Computed values

Calculations on manganese iron nickel nitride (MnFe2NiN) [P4/mmm] with r2SCAN yield a R(450 nm) of 48 %, a R(550 nm) of 46 %, a R(633 nm) of 45 % and a R(650 nm) of 45 %.
With r2SCAN, we obtain for YCoS3 [Pnma] an electron effective mass m* of 1.10 mₑ.
Calculations on Zr5Ge2Te [I4/mcm] with r2SCAN yield a Zr 4d projected DOS at the Fermi level (states/eV per Zr atom) of 0.78, a Ge 4s projected DOS at the Fermi level (states/eV per Ge atom) of 0.009, a Ge 4p projected DOS at the Fermi level (states/eV per Ge atom) of 0.12, a Te 5s projected DOS at the Fermi level (states/eV per Te atom) of 0.012 and a Te 5p projected DOS at the Fermi level (states/eV per Te atom) of 0.047.
With r2SCAN, we obtain for C14H12O4 [P-1] a r2SCAN Eg w/o SOC of 2.66 eV.